First-principles data

With DFT (LDA), we obtain for Sc<sub>6</sub>AsN<sub>5</sub> [P31m] (+1% equibiaxial strain in (0001)) (remark: doubtful: it relaxed to a cell whose proportions differ from the given one's by over 8%) a volume of 14.8 Å³/atom.

Calculations on Y<sub>2</sub>TiHf<sub>3</sub>Ir<sub>6</sub> [Immm] with DFT-PBEsol yield a volume of 17.3 Å³/atom.

With rev-vdW-DF2, we obtain for 1T-VS<sub>2</sub> [P-3m1] (-1% equibiaxial strain in (10-10)) a density of states within about 0.2 eV of the Fermi level of 0.712 states/eV per atom, a mean Fermi velocity of 3.246 10⁵ m/s, an energy relative to the unstrained cell of 1.524 meV/atom and a mean in-plane stress, positive in tension of -1.346 GPa.

Calculations on Fe<sub>2</sub>In<sub>3</sub> [P-3m1] with WC yield a density of states within about 0.2 eV of the Fermi level of 0.451 states/eV per atom, a spin polarisation near the Fermi level of -43.45 % and a largest spin moment on one atom of 2.308 μB.

With MACE-MPA-0 (machine-learned potential), we obtain for TiCuAl<sub>2</sub> [P4/mmm] (constrained to the TiPtAl<sub>2</sub> lattice) an elastic constant C44 of 73.93 GPa, a Poisson's ratio (Hill average) of 0.299, a longitudinal speed of sound in a polycrystal of 5.817 km/s, a transverse speed of sound in a polycrystal of 3.116 km/s and an elastic Debye temperature of 417.4 K.

With DFT-r2SCAN, we obtain for FeCo<sub>2</sub>Ga<sub>3</sub> [P4/mmm] (remark: doubtful: it relaxed to a cell whose proportions differ from the given one's by over 8%) a formation energy of -0.12 eV/atom.

With optPBE-vdW, we obtain for AgAuGa<sub>2</sub>Se<sub>4</sub> [C2] a calculated band gap of 0.00 eV.

With AM05, we obtain for CdMg<sub>2</sub>ZnS<sub>4</sub> [P3m1] a hole mass (harmonic mean over directions) of 0.550 m_e, a shear modulus (Hill average) of 19.90 GPa, a Young's modulus (Hill average) of 53.69 GPa, an elastic constant C11 of 85.12 GPa and an elastic constant C12 of 46.77 GPa.

Calculations on RuPtNi<sub>4</sub> [C2/m] with MACE-MPA-0 (machine-learned potential) yield a formation energy of 0.03 eV/atom.

Calculations on 2H-TaS<sub>2</sub> (+1.2% [1-100] uniaxial strain) with OFR2 yield a density of states within about 0.2 eV of the Fermi level of 0.801 states/eV per atom.

Calculations on Cu<sub>2</sub>Se [Cmcm] with DFT-HSE06 (remark: doubtful) yield a calculated band gap of 0.45 eV. In the lab, Cu2Se (fluorite, Fm-3m) shows a band gap of 1.2 eV (300 K, direct, uncertain).

With DFT-PBEsol, we obtain for Ba4O3 [R-3m] (at 1 GPa) a volume of 24.6 Å³/atom.

With SOGGA, we obtain for ZrCu<sub>2</sub>Sn [P6<sub>3</sub>/mmc] a volume of 16.3 Å³/atom.

With PET-MAD-S 1.6 (machine-learned potential), we obtain for Y<sub>3</sub>Pd<sub>2</sub>In<sub>3</sub> [P-62m] (-1.6% equibiaxial strain in (0001)) an energy relative to the unstrained cell of 3.585 meV/atom and a mean in-plane stress, positive in tension of -1.464 GPa.

With DFT-PBEsol, we obtain for cubic perovskite BaTiO<sub>3</sub> (biaxially strained by -2.4% in the (001) plane, cell otherwise fixed) (remark: doubtful) a hole mass (harmonic mean over directions) of 1.115 m_e.

Calculations on C<sub>2</sub>H<sub>4</sub>O<sub>2</sub>SSe [Pc] (-3% [010] uniaxial strain) with r2SCAN+D3(BJ) yield an energy relative to the unstrained cell of 0.744 meV/atom and a uniaxial stress, positive in tension of -0.689 GPa.

Calculations on SrCaMg<sub>4</sub>Al<sub>4</sub>N<sub>8</sub> [P1] (biaxially strained by +2.25% in the (001) plane, cell otherwise fixed) with DFT-HSE06 yield a calculated band gap of 3.30 eV.

With DFT-HSE06, we obtain for Mg<sub>3</sub>Hg<sub>2</sub>Zn<sub>3</sub>S<sub>8</sub> [P3m1] (constrained to the Cd<sub>3</sub>Hg<sub>2</sub>Zn<sub>3</sub>S<sub>8</sub> lattice) a calculated smallest direct gap of 1.918 eV.

With rev-vdW-DF2, we obtain for Ta<sub>3</sub>TiC<sub>2</sub>Si<sub>2</sub> [P3m1] a calculated band gap of 0.00 eV.

Calculations on GaAl<sub>4</sub>As<sub>4</sub>Sb [Imm2] (+1.5% equibiaxial strain in (001)) with DFT-PBEsol yield a calculated smallest direct gap of 0.820 eV.

Calculations on Al<sub>8</sub>C<sub>2</sub>S<sub>7</sub>O [Cm] (+1.5% equibiaxial strain in (010)) with DD-RSH-CAM yield a calculated smallest direct gap of 3.514 eV.

With DFT-r2SCAN, we obtain for In<sub>3</sub>PAs<sub>2</sub> [Imm2] (+0.8% equibiaxial strain in (001)) a longest distance from P to its first shell of neighbours of 2.585 Å and a strain normal to the (001) plane of -0.876 %.

Calculations on Ta2ReTe3S3 [Cm] with r2SCAN+D3(BJ) yield a density of 8.286 g/cm³, a mean distance to the nearest neighbour of 2.525 Å, a lattice constant a of 14.10 Å, a lattice constant b of 3.450 Å, a lattice constant c of 9.565 Å and a β of the conventional cell of 117.8 °.

Calculations on Au<sub>2</sub>GaPb<sub>2</sub> [Cmc2<sub>1</sub>] (-0.75% [100] uniaxial strain) with DFT-r2SCAN yield a density of states within about 0.2 eV of the Fermi level of 0.279 states/eV per atom, an energy relative to the unstrained cell of 0.175 meV/atom and a uniaxial stress, positive in tension of -0.384 GPa.

Calculations on ZrS<sub>2</sub> [R-3m] with MACE-MPA-0 (machine-learned potential) (remark: doubtful: it includes the strain energy of another functional's geometry) yield a formation energy of -1.51 eV/atom. When ZrS2 (P-3m1) is measured, the formation enthalpy is -135.3 kcal/mol (298 K).

With DFT-PBEsol, we obtain for SiO<sub>2</sub> [P2<sub>1</sub>/c] (biaxially strained by -2.25% in the (100) plane, cell otherwise fixed) (remark: doubtful) a hole mass (harmonic mean over directions) of 3.044 m_e.

Calculations on FeCo3Pt2Ni2 [P-4m2] (at 4 GPa) with DFT-PBEsol yield a density of states within about 0.2 eV of the Fermi level of 0.921 states/eV per atom, a spin polarisation near the Fermi level of -59.45 % and a largest spin moment on one atom of 2.848 μB.

Calculations on Y2NBi [P4/nmm] with DFT-HSE06 yield a calculated band gap of 0.00 eV.

Calculations on Ti<sub>6</sub>PdSn [P-3] with DFT-r2SCAN yield a density of 6.294 g/cm³, a mean distance to the nearest neighbour of 2.619 Å, a lattice constant a of 7.242 Å and a lattice constant c of 8.928 Å.

Calculations on NiAg<sub>2</sub>Cu<sub>3</sub>Sn<sub>6</sub> [P3m1] with PET-OMat-S (machine-learned potential) yield a shear modulus (Hill average) of 21.47 GPa, a Young's modulus (Hill average) of 58.16 GPa, an elastic constant C11 of 90.64 GPa, an elastic constant C12 of 59.76 GPa, an elastic constant C13 of 51.61 GPa and an elastic constant C33 of 92.78 GPa.

With DFT-r2SCAN, we obtain for Ru<sub>3</sub>CoAl<sub>4</sub> [I4/mmm] a lattice constant a of 4.163 Å, a lattice constant c of 11.83 Å, a density of 7.614 g/cm³, a mean distance to the nearest neighbour of 2.544 Å, a shortest distance from Al to its first shell of neighbours of 2.537 Å and a longest distance from Al to its first shell of neighbours of 3.016 Å.

Calculations on La<sub>3</sub>Pd<sub>4</sub>Ag<sub>4</sub> [Immm] with DFT-HSE06 yield a formation energy of -0.61 eV/atom.